With vdW-DF3-opt1, we obtain for tetragonal BeCaO₂ (space group I4̄2d) (+0.5% equibiaxial strain in (001)) an energy relative to the unstrained structure of 0.373 meV per atom and a mean in-plane stress (negative in compression) of 1.336 GPa.

Calculations on tetragonal Ir₂TiCuAl₂ (space group P4mm) with PET-OMat-S (machine-learned potential) yield a Voigt–Reuss–Hill shear modulus of 77.52 GPa, an E_VRH of 200.5 GPa, a single-crystal elastic constant C11 of 255.5 GPa, a single-crystal elastic constant C12 of 110.8 GPa, a single-crystal elastic constant C13 of 133.7 GPa and a single-crystal elastic constant C33 of 193.7 GPa.

Calculations on monoclinic Rb₂InGaAs₂O (space group Cm) (at a pressure of 3 GPa) with DFT-r2SCAN yield an electron effective mass m* of 0.30 m0.

With r2SCAN+D3(BJ), we obtain for C4H6Cl10Si4 (space group P-1) (at 2 GPa) a harmonic mean of the directional hole effective masses of 1.766 m0.